Q: What does PBE give for PtAg3 (space group P2/m)?
A: The Ag-site bond length averaged over the 14 nearest neighbours is 3.011 angstrom.